{"compound": "first intermediate in the aqueous cleavage of the Zr-O bond of Zr(OSiH3)2(OH)-OSiH3 (a cluster model of a silicate of Zr) by H3PO4", "system": "3 further explicit waters, etchant at 1 mol/L, a path on which the metal first binds the new group; at this point: with the bond whole and a new group other than water on the metal", "method": "B3LYP-D4/C-PCM", "Zr-O bond distance (bond to the leaving group) [Å]": 2.062}
{"compound": "monolayer of ZrOF₂ isostructural with NbOI₂", "system": "relaxed from a polar start", "method": "r2SCAN+rVV10", "remark": "not checked against measurements; it has no polar well; another form is lower than the polar one", "Zr–O bond length at 6-coordinated Zr [Å]": 1.98, "Zr–F bond length at 6-coordinated Zr [Å]": 2.12}
{"compound": "the third transition state in the aqueous cleavage of the Zr-O bond of Zr(OH)2F-OZr(OH)3 (a cluster model of ZrO2) by HF", "system": "3 further explicit waters, etchant at 1 mol/L, a path on which the metal first binds the new group; at this point: Zr-O breaks", "method": "B3LYP-D4/C-PCM", "Zr-O bond distance (bond to the leaving group) [Å]": 3.222, "magnitude of the imaginary wavenumber [cm⁻¹]": 62}